NbTi3O8 [C2/m], +2.4% biaxial strain in the (001) plane, other dimensions held
functional: PBE
net magnetization: 0.07 Bohr magnetons per atom